Crystal, System, Method, Kinetic energy of the O along the normal (at 5.13 fs) [eV], Kinetic energy of the O along the normal (at 10.07 fs) [eV], Kinetic energy of the O along the normal (at 16.87 fs) [eV], Kinetic energy of the O along the normal (at 25.85 fs) [eV], Kinetic energy of the O along the normal (at 37.25 fs) [eV], Kinetic energy of the O along the normal (at 51.47 fs) [eV]
"fluorinated monoclinic HfO2(001), with 7.6 bridging F per nm²", "recoil ejection of O from the surface, kick 25° from the outward normal at a random open azimuth to the O atom, which has 2 O-Hf bonds to the surface and lies 0.21 Å below the highest atom, 1.06 nm² cell at 0 K, one trajectory after a recoil of 13.11 eV", r²SCAN molecular dynamics, 8.89, 6.01, 3.48, 2.11, 1.21, 0.77